Computed values

ωB97X-D3(BJ) run on the gas-phase ligand exchange TaI5 + GeH4 → TaHI4 + GeH3I finished: distance between the Ta and I atoms of the reacting bond in the first reactant = 2.61 Å, Mayer bond order of the reacting Ta-I bond in the first reactant = 1.26, Hirshfeld partial charge on the Ta atom of the first reactant = 0.34 e, internuclear distance of the reacting Ge–H bond in the second reactant = 1.53 Å, MBO(Ge–H) for the reacting bond in the second reactant = 0.96, Hirshfeld charge of the germanium atom in the second reactant = 0.24 e